Calculated properties

[PET-OMat-S (machine-learned potential)] CuMn2Se4 (space group Fd-3m, cubic), neutral Se(Cu), 28 atoms per supercell, pure elements as reference: formation energy E_f = 1.73 eV
[DFT-r2SCAN] ordered TiTa0.5Nb0.5C2 (space group I4/mmm, tetragonal), neutral V(Ti), 32 atoms per supercell, pure elements as reference: formation energy E_f = 6.56 eV
[DFT-PBEsol] MgZrGa6 (space group P4/mmm, tetragonal), neutral Mg(Ga) (site 1 of 2), 32 atoms per supercell, pure elements as reference: formation energy E_f = 0.12 eV
[SevenNet-0 (machine-learned potential)] Ag3Zn4Al4 (space group P-1, triclinic), neutral V(Ag) (next to 2 Ag, 5 Al and 5 Zn), 33 atoms per supercell, pure elements as reference: formation energy E_f = 0.51 eV
[r2SCAN+D3(BJ)+SOC] ordered Cd0.75Hg0.25S (space group P1, triclinic), neutral V(S) (site 1 of 8), 32 atoms per supercell, pure elements as reference (remark: doubtful: it includes the strain energy of another functional's geometry): formation energy E_f = 2.21 eV
[DFT-r2SCAN] AgS2 (space group Cc, monoclinic), neutral Ag(S) (site 4 of 4), S-rich environment, 36 atoms per supercell: formation energy E_f = 1.68 eV
[DFT-r2SCAN] ordered In0.25Ga0.5Al0.25Sb (space group I-42m, tetragonal), neutral V(Sb), 32 atoms per supercell, pure elements as reference: formation energy E_f = 2.97 eV
[r2SCAN+SOC] Sc2Sn3Bi (space group I41/amd, tetragonal), neutral Sc(i), 24 atoms per supercell, pure elements as reference (remark: doubtful: it includes the strain energy of another functional's geometry): formation energy E_f = 1.87 eV